According to PBEsol, Cu substituting for Ni in Na2NiO2 (space group C2/m) (1 in 7) (remark: doubtful: it relaxed to a cell whose proportions differ from the given one's by over 8%) has a net spin moment of the cell of 1 μB and a largest spin moment on one atom of 0.534 μB.

According to PBEsol, the (100) surface of LiInO2 (space group I41/amd) (10.8 Å film) has an electron affinity of 3.6 eV.

At the PBE level, the (110) surface of zinc-blende BP (space group F-43m) (20.9 Å film) shows a surface energy of 2.0 J/m2.

According to HSE06, InGa3As2P2 (space group Pm) has a calculated widest gap near the Fermi level of 1.379 eV and a calculated gap between filled and empty levels of 1.379 eV.

At the PBEsol level, a neutral H interstitial in WN (space group P-3m1) (36-atom cell) shows a largest shift of a host atom of 0.085 Å.

According to PBE, TiNbCo2 (space group P4/mmm) has a net magnetic moment of 0.6 μB/atom.

According to RPBE, a (10-10) thin film of Ti (~10 Å thick, outermost Ti replaced by Al) has a work function of 4.4 eV.

According to PBEsol, MgHg2Te3 (space group I-4m2) (remark: doubtful: the gap is so narrow that the bands may be inverted) has a mean electron effective mass of 0.02 m_e.